r2SCAN run on KNaSmTaO5 (P4/nmm) finished: bulk elastic modulus = 86 GPa
r2SCAN+rVV10 run on ZnInAsS (R3m) finished: maximum directional lattice thermal conductivity at 300 K from the Boltzmann transport equation with r2SCAN = 8.72 W/m·K
r2SCAN+rVV10 run on Y2PdSe (Cmcm) finished: volumetric mass density = 6.53 g cm⁻³, energy above the convex hull of competing phases = 14 meV atom⁻¹, cohesive energy = 5.43 eV/atom, N(EF) = 0.59 per eV per atom
r2SCANh run on Cu2MoO5 (C2/m) finished: calculated bandgap = 2.4 eV
r2SCAN run on CsCuHfTe3 (Cmcm) finished: bulk elastic modulus = 28 GPa
r2SCAN run on Ta5Ge3B (21-30) surface (P63/mcm) finished: WF = 4.5 eV
r2SCAN run on Nb3B4 (Immm) finished: 1/α at 30.4 nm (TDDFT) = 7.4 nm, 1/α at 58.4 nm (TDDFT) = 7.8 nm, TD-DFT reflectivity R at λ = 30.4 nm = 3.14 %, TD-DFT reflectivity R at λ = 58.4 nm = 38.1 %
r2SCAN run on ZrSi2O6 (C2/c) finished: modulus of rigidity (G) = 52 GPa, elastic modulus = 130 GPa